compound	system	theory	N-N distance at the transition state, for a bond that the reaction breaks [angstrom]	lower bound on the magnitude of the imaginary vibrational frequency at the transition state [cm⁻¹]
bare Ru(0001)	reaction triazole → C2H3N3* (with its ring open; triazole = 1,2,4-triazole), 1.01 nm² cell	r2SCAN+rVV10	1.98	397